Simulation summary

Al5La4Ni2 [#10] by r2SCAN meta-GGA -> V_zz at the Ni nucleus 7.08 ×10²¹ V/m², η of the EFG at Ni 0.50, Ni quadrupolar coupling magnitude 27.7 MHz, highest pure quadrupole resonance frequency of nickel 14.4 MHz
TlCrP2S7 [C2] by r2SCAN meta-GGA -> V_zz at the Tl nucleus 8.71 ×10²¹ V/m², η of the EFG at Tl 0.78, V_zz at the Cr nucleus -0.76 ×10²¹ V/m², η of the EFG at Cr 0.07, Cr quadrupolar coupling magnitude 2.77 MHz, highest pure quadrupole resonance frequency of chromium 1.38 MHz
Ag3Cu2Sc3 [#189] by r2SCAN meta-GGA -> V_zz at the Sc nucleus 1.65 ×10²¹ V/m², η of the EFG at Sc 0.59, Sc quadrupolar coupling magnitude 8.79 MHz, highest pure quadrupole resonance frequency of scandium 1.82 MHz, V_zz at the Cu nucleus 3.42 ×10²¹ V/m², η of the EFG at Cu 0.00
Ra2HIO6 [Cm] by r2SCAN meta-GGA -> V_zz at the Ra nucleus 13.8 ×10²¹ V/m², η of the EFG at Ra 0.35, V_zz at the H nucleus 4.08 ×10²¹ V/m², η of the EFG at H 0.03, H quadrupolar coupling magnitude 0.282 MHz, highest pure quadrupole resonance frequency of hydrogen 0.214 MHz
Ce3Cs3PbTe8 [#166] by r²SCAN+rVV10 -> V_zz at the Cs nucleus -7.96 ×10²¹ V/m², η of the EFG at Cs 0.75, Cs quadrupolar coupling magnitude 0.661 MHz, highest pure quadrupole resonance frequency of cesium 0.133 MHz, V_zz at the Pb nucleus -4.00 ×10²¹ V/m², η of the EFG at Pb 0.43
Al2NPtTi3 [#227] by r2SCAN meta-GGA -> V_zz at the Ti nucleus -1.83 ×10²¹ V/m², η of the EFG at Ti 0.89, Ti quadrupolar coupling magnitude 10.9 MHz, highest pure quadrupole resonance frequency of titanium 2.14 MHz, V_zz at the Al nucleus 0.10 ×10²¹ V/m², η of the EFG at Al 0.00
Hf4FeCo [I422] by r2SCAN meta-GGA -> V_zz at the Co nucleus -3.52 ×10²¹ V/m², η of the EFG at Co 0.08, Co quadrupolar coupling magnitude 35.7 MHz, highest pure quadrupole resonance frequency of cobalt 7.64 MHz
AgGd3In3NiPd [#174] by r2SCAN meta-GGA -> V_zz at the Ag nucleus 9.52 ×10²¹ V/m², η of the EFG at Ag 0.00, V_zz at the In nucleus -2.82 ×10²¹ V/m², η of the EFG at In 0.39, In quadrupolar coupling magnitude 52.6 MHz, highest pure quadrupole resonance frequency of indium 8.66 MHz
Ca3N3Ni4Si4 [#139] by r2SCAN meta-GGA -> V_zz at the Ni nucleus -1.88 ×10²¹ V/m², η of the EFG at Ni 0.29, Ni quadrupolar coupling magnitude 7.35 MHz, highest pure quadrupole resonance frequency of nickel 3.72 MHz
C15H13NO3 [P-1] by r²SCAN+rVV10 -> V_zz at the N nucleus -3.15 ×10²¹ V/m², η of the EFG at N 0.05, N quadrupolar coupling magnitude 1.56 MHz, highest pure quadrupole resonance frequency of nitrogen 1.19 MHz
C14H2F10N2 [#14] by r²SCAN+rVV10 -> V_zz at the H nucleus 2.66 ×10²¹ V/m², η of the EFG at H 0.06, H quadrupolar coupling magnitude 0.184 MHz, highest pure quadrupole resonance frequency of hydrogen 0.141 MHz, V_zz at the N nucleus -10.3 ×10²¹ V/m², η of the EFG at N 0.08
Cu4AuAl [C2/m] by r2SCAN meta-GGA -> V_zz at the Al nucleus 0.74 ×10²¹ V/m², η of the EFG at Al 0.08, Al quadrupolar coupling magnitude 2.62 MHz, highest pure quadrupole resonance frequency of aluminum 0.784 MHz